With LAK on r²SCAN geometries, we obtain for a Zn atom (bonded to 4 O; 2.40 Å from the defect) at interstitial H (charge -1; as a hydroxyl; nearest metals Zn at 2.4 Å, Zn at 2.5 Å, Zn at 2.6 Å, In at 3.3 Å and Ga at 3.4 Å) in reduced-density amorphous InGaZnO₄ (ρ = 5.53 g cm⁻³) (remark: such values missed their lab check; a learned potential made the glass; it may ionize in a larger cell; metals trap two of the electrons, and in HSE06 such forms are almost never as stable as charge +1; includes a lasting rearrangement of the glass; the sign means little, as η is near 1) a ⁶⁷Zn quadrupole coupling C_Q (eQV_zz/h) of -14.3 MHz.

Calculations on a Zn atom (bonded to 5 O; 3.95 Å from the defect) at an O vacancy (charge +2; the missing O was bonded to 1 In and 3 Zn; nearest metals Zn at 1.9 Å, In at 2.6 Å, Zn at 2.7 Å, Zn at 2.7 Å and Zn at 3.1 Å) in amorphous In-Zn oxide (In:Zn = 1:3) with LAK on r²SCAN geometries (remark: such values missed their lab check; a learned potential made the glass; the sign means little, as η is near 1) yield a ⁶⁷Zn quadrupole coupling C_Q (eQV_zz/h) of 18.7 MHz.